According to transition-state theory with Eckart tunneling on ωB97M-V//ωB97X-D3(BJ), the gas-phase ligand exchange Al(CH3)2Cl + Si(CH3)3(N(CH3)2) → Al(N(CH3)2)(CH3)2 + SiCl(CH3)3 (remark: not checked against measurements) has a log₁₀ of the rate coefficient in cm³ molecule⁻¹ s⁻¹ at 100 °C in the high-pressure limit of -22.0, a log₁₀ of the rate coefficient in cm³ molecule⁻¹ s⁻¹ at 200 °C in the high-pressure limit of -20.9, a log₁₀ of the rate coefficient in cm³ molecule⁻¹ s⁻¹ at 300 °C in the high-pressure limit of -20.2 and a log₁₀ of the rate coefficient in cm³ molecule⁻¹ s⁻¹ at 400 °C in the high-pressure limit of -19.6.

At the harmonic transition-state theory on RPBE//rev-vdW-DF2 level, the reaction AlI3* → AlI2* + I* on Al-terminated θ-CuAl2(001) precovered with 2.2 Me-amd per nm² (1.83 nm² cell, Me-amd: N,N'-dimethylacetamidinate) (remark: the layer rearranges into a higher form than its reference, and a lower one may exist; the layer has a lower arrangement that the search missed; may be too fast, as any rise to the separated fragments isn't counted) shows a log₁₀ of the forward rate constant kf (s⁻¹) at 200 °C of 5.8, a log₁₀ of the forward rate constant kf (s⁻¹) at 300 °C of 7.0 and a log₁₀ of the forward rate constant kf (s⁻¹) at 400 °C of 7.8.

According to DD-r2SCAN + one-dimensional multiphonon theory with HSE06 coupling, Ca on Ga's site next to a vacancy of Ga in β-Ga2O3 in C2/m (on the Ga site with 4 O neighbours at a mean 1.84 Å and the Ga site with 6 O neighbours at a mean 2.00 Å, net spin 1 μB at charge +1 and 2 μB at charge 0) (remark: the same atoms are lower as another defect; the spin is unsure; may be a broken-symmetry spin state; the host also self-traps holes; from an extrapolated curve; such values missed their lab check badly, and real capture can be far faster) has a direct nonradiative multiphonon hole capture cross section at room temperature, initial charge state 0 of 2.9e-16 cm².

According to DFT-r2SCAN, S substituting for Al at the coincidence interface of Al-terminated θ-CuAl2(001) with Ta-terminated WC-type TaN(0001) (one solute atom per 1.08 nm², matched at 3:15 surface cells, rotated by 15°, TaN strained by 0.1% and -3.7%) (remark: this method missed its lab check; an idealized interface, with no sites tried inside the TaN; the host has moments that may be an artifact; the conductor would break within itself first; the fracture surfaces are metastable) has a change in ideal work of separation per segregant atom, Rice-Wang thermodynamic model, segregant on the TaN fracture surface (negative if embrittling) of -3.44 eV and an areal change in work of separation caused by the solute (negative if embrittling), solute on the TaN fracture surface of -0.51 J/m^2.

At the DFT-r2SCAN level, an O atom (bonded to 3 Ga; to 1 In and 3 Ga without the defect; 3.83 Å from the defect) at interstitial H (charge -1; as a hydroxyl; nearest metals Ga at 2.5 Å, In at 2.7 Å, Ga at 3.1 Å, In at 3.2 Å and Ga at 3.2 Å) in amorphous indium-gallium oxide (1:2 In:Ga) (remark: such values missed their lab check; a learned potential made the glass; the structure isn't a minimum in HSE06; metals trap two of the electrons, and in HSE06 such forms are almost never as stable as charge +1; includes a lasting rearrangement of the glass) shows a ¹⁷O quadrupole coupling C_Q (eQV_zz/h) of 3.72 MHz and an electric field gradient asymmetry parameter of 0.24.

At the r2SCAN+rVV10 level, polar o-phase ZrO2 (Pca2_1) doped with Mg on 3.12% of cation sites, with 1.56% of the O sites vacant for charge compensation and a further 3.12% vacant uncompensated (no applied stress, random alloy modelled by one Zr31MgO61 SQS, single-domain, axis convention: 1 the longest axis, 3 parallel to P on the fluorite-referenced branch) (remark: not checked against measurements) shows a piezoelectric tensor component d31 of -0.2 pm/V, a piezoelectric tensor component d32 of -2.7 pm/V, a piezoelectric tensor component d15 of 0.2 pm/V and a piezoelectric tensor component d24 of 13.5 pm/V.

According to DD-PBE0 on r2SCAN geometries, an added Ni atom in a-Ta3N5 (q = +1, EF = Eg/2 above the VBM, average of the lowest-energy sites of all cells) (remark: not checked against measurements; a learned potential made the glass) has a solution energy relative to a free Ni atom of -4.48 eV.

According to DFT-r2SCAN, H interstitial in amorphous In-Ge-O (In:Ge = 5:1) (sample #1, 155 atoms) (remark: a learned potential made the glass; the activation energy is too high, to judge by measurements on In-Ga-Zn oxides) has a percolation threshold energy for long-range hopping above the most stable site, charge state +1 of 0.94 eV.

According to LAK on r2SCAN geometries, arsenic-doped ZnTe (F-43m) with a dopant concentration of 5.6×10²⁰ atoms/cm³ (3.12% of the tellurium replaced) (periodic dopant array, charge state q = 0, cell fixed to the undoped r2SCAN+rVV10 lattice, no SOC) (remark: the same calculation in HSE06 missed its lab check) has an optical bandgap increase with EF lowered rigidly in the undoped host bands to give the same hole count of 0.291 eV, an optical effective mass of the undoped host at the same hole concentration in the rigid-band approximation of 0.528 mₑ and an unscreened plasma frequency ħω_p (rigid-band model of the undoped host, same hole density) of 1.21 eV.

According to HSE06 ΔSCF on r2SCAN+rVV10 geometries, an O atom (bonded to C, and to Hf of the surface) of intact adsorbed CO2 on F-terminated amorphous HfO2 (6.7 F nm⁻²) (θ = 0.84 nm⁻²) (remark: not checked against measurements; one small patch, and a learned potential made the glass; the surface is metastable, as it has a lower form; a bond of the surface opens) has an O 1s binding energy minus that of O bonded to C in gaseous CO2 of -0.07 eV.

At the DFT-r2SCAN level, a Ga atom (bonded to 5 O; to 4 O without the defect; 3.92 Å from the defect) at interstitial H (charge -1; as H on metal; nearest metals Zn at 1.6 Å, In at 1.9 Å, Zn at 2.5 Å, Ga at 3.5 Å and Ga at 3.5 Å) in amorphous InGaZnO4 (remark: such values missed their lab check; a learned potential made the glass; usually not the lowest form at this charge) shows a C_Q (e²qQ/h) of ⁷¹Ga of -23.6 MHz and an electric field gradient asymmetry parameter of 0.25.

At the LAK on r2SCAN geometries level, an O atom (bonded to 1 In and 2 Zn; to 1 In and 3 Zn without the defect; 2.16 Å from the defect) at an O vacancy holding one H (charge +1; as H on metal; the missing O was bonded to 1 In and 3 Zn; nearest metals Zn at 1.9 Å, Zn at 1.9 Å, In at 2.4 Å, Zn at 2.8 Å and In at 3.0 Å) in amorphous indium-zinc oxide (1:2 In:Zn) (remark: such values missed their lab check; a learned potential made the glass; includes a lasting rearrangement of the glass) shows a ¹⁷O quadrupole coupling C_Q (eQV_zz/h) of 3.68 MHz.

At the harmonic transition-state theory on rev-vdW-DF2 level, the conversion of surface-bound H2O to surface-bound OH and one H adatom on Rh(211) with acac preadsorbed at an areal density of 1.7 nm⁻² (1.78 nm² cell, acac: acetylacetonate) (remark: this method missed its lab check on clean surfaces' barriers) shows a log₁₀ of the forward rate constant kf (s⁻¹) at 200 °C of 5.1, a log₁₀ of the forward rate constant kf (s⁻¹) at 300 °C of 6.5, a log₁₀ of the forward rate constant kf (s⁻¹) at 400 °C of 7.4 and a log10 of the reverse reaction rate per site in s⁻¹ at unit coverages and 300 °C of 3.5.

At the HSE06 on r2SCAN geometries level, an O atom (bonded to 2 In and 2 Ga; 3.59 Å from the defect) at interstitial H (charge -1; as a hydroxyl; nearest metals Ga at 2.4 Å, Zn at 2.6 Å, In at 2.8 Å, Ga at 3.0 Å and Ga at 3.1 Å) in a-InGaZnO (In:Ga:Zn = 2:3:1) (remark: such values missed their lab check; a learned potential made the glass; metals trap two of the electrons, and in HSE06 such forms are almost never as stable as charge +1; includes a lasting rearrangement of the glass) shows a ¹⁷O quadrupole coupling C_Q (eQV_zz/h) of 3.76 MHz.

According to LAK on r2SCAN geometries, an O atom (neighbours Ga at 1.79 Å (which has 4 O), Zn at 1.92 Å (4 O), Zn at 2.05 Å (5 O); 2.67 Å from the defect) at interstitial H (charge -1; as H on metal; nearest metals Ga at 1.6 Å, Zn at 1.7 Å, Zn at 2.7 Å, Ga at 2.7 Å and Ga at 3.2 Å) in amorphous gallium-zinc oxide (1:1 Ga:Zn) (remark: such values missed their lab check; a learned potential made the glass; usually not the lowest form at this charge; includes a lasting rearrangement of the glass; the sign means little, as η is near 1) has a ¹⁷O quadrupole coupling C_Q (eQV_zz/h) of -3.70 MHz and an electric field gradient asymmetry parameter of 0.98.

At the G0W0@ωB97X-D3(BJ)//ωB97X-D3(BJ) level, gaseous InCl2(StBu) (name: (tert-butanethiolato)dichloroindium) (remark: not checked against measurements) shows a negative of the energy of occupied level 2 relative to vacuum, counted from the highest, degenerate levels grouped of 10.6 eV, a negative of the energy of occupied level 3 relative to vacuum, counted from the highest, degenerate levels grouped of 11.5 eV, a negative of the energy of occupied level 4 relative to vacuum, counted from the highest, degenerate levels grouped of 12.0 eV, a negative of the energy of occupied level 5 relative to vacuum, counted from the highest, degenerate levels grouped of 12.2 eV, a negative of the energy of occupied level 6 relative to vacuum, counted from the highest, degenerate levels grouped of 12.4 eV and a negative of the energy of occupied level 7 relative to vacuum, counted from the highest, degenerate levels grouped of 12.7 eV.